DFT results

DFT (r2SCAN) run on CsCl-type HgPr finished: M_tot (excl. 4f) = 0.48 μB per formula unit, non-4f contribution to the magnetisation = 0.099 T, percentage spin polarisation at EF without 4f moments = 44
DFT (r2SCAN) run on TmCoSn (space group Pnma) finished: M_tot (excl. 4f) = 0.00 μB per formula unit
DFT (r2SCAN) run on Ca3Er2PuN6 (space group C2/m) finished: M_tot (excl. 4f) = 2 μB per formula unit, non-4f contribution to the magnetisation = 0.14 T
DFT (r2SCAN) run on hexagonal Cu9Mn3Sm2P7 (space group P-6, no. 174) finished: M_tot (excl. 4f) = 4.81 μB per formula unit, non-4f contribution to the magnetisation = 0.19 T, percentage spin polarisation at EF without 4f moments = 2
DFT (r2SCAN) run on orthorhombic Sn5Co6Dy3 (space group Immm, no. 71) finished: M_tot (excl. 4f) = 0.00 μB per formula unit
r2SCAN+U run on Nd2Cu2O5 (space group Pbam) finished: M_tot (excl. 4f) = 0.00 μB per formula unit
DFT (r2SCAN) run on Dy2Cr2C3 (space group C2/m) finished: M_tot (excl. 4f) = 0.00 μB per formula unit
r2SCAN+U run on Nd2NiMnO6 (space group P21/c) finished: M_tot (excl. 4f) = 5 μB per formula unit, non-4f contribution to the magnetisation = 0.51 T